First-principles data

1. Hf3TaCN3 in Immm: PBEsol density of states within about 0.2 eV of the Fermi level 0.282 states/eV per atom, shear modulus (Hill average) 183.1 GPa, Young's modulus (Hill average) 454.8 GPa, Poisson's ratio (Hill average) 0.242, longitudinal speed of sound in a polycrystal 6.170 km/s, transverse speed of sound in a polycrystal 3.600 km/s
2. rhombohedral AuGe₂InO₆ in No. 146: r²SCAN+rVV10 density of states within about 0.2 eV of the Fermi level 0.240 states/eV per atom
3. hexagonal Cu₃Pt in No. 194: LDA density of states within about 0.2 eV of the Fermi level 0.361 states/eV per atom, energy relative to the Pm-3m structure 22.82 meV/atom
4. Hf6PtAl2 in P-62m, -2% biaxial strain in the (11-20) plane: rMS-RPBEl density of states within about 0.2 eV of the Fermi level 0.815 states/eV per atom, energy relative to the unstrained cell 11.51 meV/atom, mean in-plane stress, positive in tension -4.649 GPa
5. tetragonal CaLa₂Zn₃ in No. 123: r2SCAN density of states within about 0.2 eV of the Fermi level 0.754 states/eV per atom
6. cubic AlRh₂Sc in No. 225, on the lattice of ScZrRh2: HSE06 density of states within about 0.2 eV of the Fermi level 0.137 states/eV per atom
7. tetragonal NbSiV in No. 129: r2SCAN density of states within about 0.2 eV of the Fermi level 0.508 states/eV per atom, Drude plasma energy (mean over directions) 4.131 eV, Drude plasma energy (in the basal plane) 4.103 eV, Drude plasma energy (along c) 4.187 eV, resistivity times mean free path, ρλ (mean over directions) 13.49 10⁻¹⁶ Ω m², resistivity times mean free path, ρλ (in the basal plane) 13.93 10⁻¹⁶ Ω m²
8. tetragonal CuIr₂Ta in No. 139, -0.8% biaxial strain in the (001) plane: r²SCAN+SOC density of states within about 0.2 eV of the Fermi level 0.543 states/eV per atom, mean Fermi velocity 4.954 10⁵ m/s, energy relative to the unstrained cell 1.402 meV/atom, mean in-plane stress, positive in tension -1.960 GPa